Computed values

[ωB97M-V/SMD//B3LYP-D4] the first intermediate in the aqueous oxidation of the Ge-Si bond of Ge(SiH3)(OH)2-SiH3 (a cluster model of SiGe) by H2O2, no further explicit waters, etchant at 1 mol/L, multistep oxidation; at this point: adduct: Wiberg bond index of the Ge–Si bond to the leaving group = 0.94, intrinsic atomic orbital partial charge on the central germanium atom = 0.84 e, IAO charge on the leaving Si = 0.42 e
[ωB97M-V/SMD//B3LYP-D4] first transition state in the aqueous oxidation of the Ge-Si bond of Ge(OSiH3)2(SiH3)-SiH3 (a cluster model of SiGe under its native oxide) by H2O2, 3 further explicit waters, etchant at 1 mol/L, multistep oxidation; at this point: Si-O forms and 2 H transfers: Wiberg bond index of the Ge–Si bond to the leaving group = 0.86, intrinsic atomic orbital partial charge on the central germanium atom = 0.79 e, IAO charge on the leaving Si = 0.57 e